Computed values

When MgTe3Zn2 [Cc, no. 9] (temperature: 300, mass of: Mg, mass: 65.4) is calculated with Boltzmann equation in the hybrid HSE06, with Mg's mass set to 65.4, the four-phonon scattering fraction for heat-carrying phonons at room temperature (BTE, HSE06, one element's mass changed) is 17.2 %, the phonon mean free path at 50% cumulative lattice thermal conductivity at room temperature (BTE, HSE06, one element's mass changed) is 272.6 nm, the a-axis lattice thermal conductivity at room temperature (BTE, HSE06, atomic mass of one element modified) is 11.26 W/(m K), the κph,b (300 K, HSE06 BTE, modified mass for one atomic species) is 10.41 W/(m K) and the c-axis κL at room temperature (HSE06, phonon BTE, one element's mass modified) is 11.10 W/(m K).